Simulation summary

h-BN in P63/mmc, interstitial H next to interstitial H, at the measured lattice, charge +1, spin 1/2, about Cs symmetry, nucleus: B with 3 N at 1.44 to 1.45 Å, 3.03 Å from the atom with the most spin, mean of 2 alike
functional: r²SCAN on HSE06 geometries
remark: this charge is never the stable one
¹¹B nuclear quadrupole coupling eQV_zz/h: 3.69 MHz
net spin within the atom's Voronoi cell: 0.002 electrons

4H-carborundum, B-for-C substitution, 4H polytype, charge +1, spin 1, on the quasi-cubic site of C, about Cs symmetry, nucleus: B with 4 Si at 1.93 to 2.01 Å, part of the defect and with the most spin
functional: HSE06
remark: the ground state is unsure
¹¹B nuclear quadrupole coupling eQV_zz/h: -1.96 MHz
electric field gradient asymmetry parameter: 0.10
net spin within the atom's Voronoi cell: 0.582 electrons
atomic s spin population ρ_s (PAW sphere): 0.016 electrons
integrated p spin density inside the atomic PAW sphere: 0.338 electrons